Computed values

With PET-MAD-S 1.6+D3(BJ) (machine-learned potential), we obtain for HfZrRh2As2 (space group R3m) a C44 of 51.60 GPa, a ν_VRH of 0.336, a polycrystalline P-wave velocity of 4.972 km/s, a transverse wave speed c_T in a polycrystalline solid of 2.471 km/s and a θ_D from the mean sound velocity of 313.0 K. With AFQMC, we obtain for NaBeP (space group P63/mmc) an energy of cohesion of 3.281 eV per atom. Calculations on TaNi4 (space group I4/m) with HISS yield a calculated band gap of 0.00 eV. Calculations on La2Ir (space group P-3m1) with r²SCAN yield a density of states within about 0.2 eV of the Fermi energy of 0.747 states/eV per atom, a Fermi-surface average of v_F of 4.327 10⁵ m/s, a direction-averaged Drude plasma frequency of 3.544 eV, an ab-plane unscreened plasma frequency of 3.548 eV, an intraband plasma frequency ω_p (E ∥ c) of 3.536 eV and a direction-averaged resistivity scaling figure of merit (ρ_0λ) of 20.42 10⁻¹⁶ Ω m². With rVV10, we obtain for Zr2SnS2Se4 (space group P3m1) (remark: without LO-TO splitting) a highest Γ-point phonon frequency of 303 1/cm. With PBEsol+DMFT, we obtain for RuIrGe2 (space group Pmc21) a maximum long-time d-shell magnetic moment in the paramagnetic phase of 0.034 μB, a maximum short-time (τ = 0) d-shell moment of 1.435 μB and a mass enhancement m*/m of 1.068. Calculations on NbMoCu2Al4 (space group P-4m2) with PBEsol yield a K_0 of 147 GPa. With PBEsol, we obtain for LiLa2RuO6 (space group C2/m) (remark: not the ground state) a net magnetic moment μ of 0.30 μB/atom. With r²SCAN, we obtain for V5Si (space group Cmmm) (at 3 GPa) a density of states within about 0.2 eV of the Fermi energy of 0.833 states/eV per atom. Calculations on HfSnSe4 (space group P-3m1) (1 + 1 superlattice) with PET-MAD-S 1.6+D3(BJ) (machine-learned potential) yield a lattice thermal conductivity at 300 K, averaged over x, y and z of 5.426 W m-1 K-1, a κ_L (⊥ c, 300 K) of 7.783 W m-1 K-1, a κ_L along the c axis at 300 K of 0.711 W m-1 K-1 and an orientation-averaged phonon thermal conductivity at 300 K for isotopically pure material of 5.521 W m-1 K-1. Calculations on YNiIn (space group P-62m) with r²SCAN yield an average volume per atom of 20.0 Å³/atom. Calculations on AlGe2Sb (space group I-42d) (+0.8% biaxial strain in the (001) plane) with MS1 yield a calculated E_g (direct) of 0.497 eV. With r²SCAN, we obtain for CdB2O4 (space group Cccm) a minimum optical phonon frequency ω_min at the Γ point (imaginary modes negative) of 47.65 1/cm, an average electronic part of the relative permittivity of 3.255 and an orientationally averaged refractive index in the long-wavelength limit of 1.804. Calculations on BaRaCaWO6 (space group F-43m) with PBEsol+D3(BJ) yield an average volume per atom of 14.5 Å³/atom. With PBEsol, we obtain for Au3SnBi2 (space group I4/mmm) a density of states within about 0.2 eV of the Fermi energy of 0.463 states/eV per atom, a C11 of 107.8 GPa, a C12 of 100.5 GPa, a C13 of 41.27 GPa, a C33 of 162.3 GPa and a C44 of -1.25 GPa. Calculations on CdSnS2 (space group C2/m) (-2.4% biaxial strain in the (001) plane) with PBEsol yield a strain energy of 9.344 meV per atom and a mean in-plane stress (negative in compression) of -2.921 GPa.